Calculated properties

Formula  Symmetry  Functional  Result
Sr8AsP5  I-4  r²SCAN+rVV10  interband ε2 (3 eV) 9.9; interband ε2 (5 eV) 7.8
La2Ru2CP2  C2/m  DFT-r2SCAN  interband ε2 (3 eV) 13; interband ε2 (5 eV) 8.8
Ni2Pd  Fd-3m  DFT-r2SCAN  interband ε2 (3 eV) 11; interband ε2 (5 eV) 4.3
La6Ge2AsS3  C2/m  r²SCAN+rVV10  interband ε2 (3 eV) 7.5; interband ε2 (5 eV) 7.0
La₂Ir₂Si₂C  C2/m  DFT-r2SCAN  interband ε2 (0.5 eV) 21; interband ε2 (0.75 eV) 17; interband ε2 (1 eV) 26; interband ε2 (1.25 eV) 22; interband ε2 (1.5 eV) 18; interband ε2 (2 eV) 16
InTaS₂  P6₃/mmc  r²SCAN+rVV10  interband ε2 (0.5 eV) 30; interband ε2 (0.75 eV) 22; interband ε2 (1 eV) 19; interband ε2 (1.25 eV) 16; interband ε2 (1.5 eV) 11; interband ε2 (2 eV) 7.2
Sr2Ag3Ga2  Cmcm  DFT-r2SCAN  interband ε2 (0.5 eV) 78; interband ε2 (0.75 eV) 55; interband ε2 (1 eV) 36; interband ε2 (1.25 eV) 22; interband ε2 (1.5 eV) 17; interband ε2 (2 eV) 14
TaNb2Pd  Cmmm  DFT-r2SCAN  interband ε2 (0.5 eV) 70; interband ε2 (0.75 eV) 67; interband ε2 (1 eV) 58; interband ε2 (1.25 eV) 46; interband ε2 (1.5 eV) 37; interband ε2 (2 eV) 28
Y₂Pt₃GaGe₄  P-4m2  DFT-r2SCAN  interband ε2 (3 eV) 15; interband ε2 (5 eV) 7.9
MgNi₄Al₃  R-3m  DFT-r2SCAN  interband ε2 (3 eV) 9.7; interband ε2 (5 eV) 7.9
SrPdGe  I41md  DFT-r2SCAN  interband ε2 (3 eV) 5.7; interband ε2 (5 eV) 4.2
IrPtGa₄  I4₁/amd  DFT-r2SCAN  interband ε2 (3 eV) 9.0; interband ε2 (5 eV) 4.1
TiTaMo  P3m1  DFT-r2SCAN  interband ε2 (3 eV) 22; interband ε2 (5 eV) 17
PdSnSe₄  P2/m  r²SCAN+rVV10  interband ε2 (3 eV) 10; interband ε2 (5 eV) 6.7
Ir3Sn4  R-3m  DFT-r2SCAN  interband ε2 (3 eV) 13; interband ε2 (5 eV) 11
Mg₃Pd₄Sn₂  P-3m1  DFT-r2SCAN  interband ε2 (0.5 eV) 87; interband ε2 (0.75 eV) 31; interband ε2 (1 eV) 12; interband ε2 (1.25 eV) 8.9; interband ε2 (1.5 eV) 5.5; interband ε2 (2 eV) 3.7
Sc₂MgPt₄Al  P4/mmm  DFT-r2SCAN  interband ε2 (0.5 eV) 60; interband ε2 (0.75 eV) 45; interband ε2 (1 eV) 29; interband ε2 (1.25 eV) 24; interband ε2 (1.5 eV) 16; interband ε2 (2 eV) 10
ZrCuAuAl  P63mc  DFT-r2SCAN  interband ε2 (0.5 eV) 12; interband ε2 (0.75 eV) 20; interband ε2 (1 eV) 20; interband ε2 (1.25 eV) 22; interband ε2 (1.5 eV) 22; interband ε2 (2 eV) 18
TiPt2Zn3  C2/m  DFT-r2SCAN  interband ε2 (3 eV) 21; interband ε2 (5 eV) 8.8
Y₅ZnSe₄  I4/m  DFT-r2SCAN  interband ε2 (0.5 eV) 30; interband ε2 (0.75 eV) 30; interband ε2 (1 eV) 24; interband ε2 (1.25 eV) 21; interband ε2 (1.5 eV) 15; interband ε2 (2 eV) 8.1
Sc₂CrInC  P4/mmm  DFT-r2SCAN  interband ε2 (0.5 eV) 14; interband ε2 (0.75 eV) 17; interband ε2 (1 eV) 20; interband ε2 (1.25 eV) 14; interband ε2 (1.5 eV) 9.9; interband ε2 (2 eV) 14
La₂Zn₄Al₃Si  P-4m2  DFT-r2SCAN  interband ε2 (3 eV) 17; interband ε2 (5 eV) 7.5
Ca₂Ga₃Al₄Ge  P-4m2  DFT-r2SCAN  interband ε2 (0.5 eV) 34; interband ε2 (0.75 eV) 18; interband ε2 (1 eV) 17; interband ε2 (1.25 eV) 18; interband ε2 (1.5 eV) 19; interband ε2 (2 eV) 29
La₂PdGa₃Al₄  P-4m2  DFT-r2SCAN  interband ε2 (3 eV) 17; interband ε2 (5 eV) 7.5
CaMg₂Cu₉  R-3m  DFT-r2SCAN  interband ε2 (3 eV) 7.2; interband ε2 (5 eV) 4.5
Mn₄InGaC₂  P-6m2  DFT-r2SCAN  interband ε2 (0.5 eV) 45; interband ε2 (0.75 eV) 29; interband ε2 (1 eV) 27; interband ε2 (1.25 eV) 30; interband ε2 (1.5 eV) 31; interband ε2 (2 eV) 24
CaAuCd  Pnma  DFT-r2SCAN  interband ε2 (3 eV) 5.6; interband ε2 (5 eV) 4.5
Ba₂Ni  P6₃mc  r²SCAN+rVV10  interband ε2 (0.5 eV) 36; interband ε2 (0.75 eV) 26; interband ε2 (1 eV) 28; interband ε2 (1.25 eV) 16; interband ε2 (1.5 eV) 13; interband ε2 (2 eV) 13
Mg₇Sn  P-6m2  DFT-r2SCAN  interband ε2 (3 eV) 4.8; interband ε2 (5 eV) 0.87
ZrNiPdGa  F-43m  DFT-r2SCAN  interband ε2 (0.5 eV) 45; interband ε2 (0.75 eV) 50; interband ε2 (1 eV) 32; interband ε2 (1.25 eV) 15; interband ε2 (1.5 eV) 11; interband ε2 (2 eV) 16
Mg3Ta2Al18  Fd-3m  DFT-r2SCAN  interband ε2 (0.5 eV) 90; interband ε2 (0.75 eV) 62; interband ε2 (1 eV) 58; interband ε2 (1.25 eV) 70; interband ε2 (1.5 eV) 57; interband ε2 (2 eV) 37
Ba2In3Ga  Cm  DFT-r2SCAN  interband ε2 (0.5 eV) 29; interband ε2 (0.75 eV) 22; interband ε2 (1 eV) 21; interband ε2 (1.25 eV) 30; interband ε2 (1.5 eV) 28; interband ε2 (2 eV) 31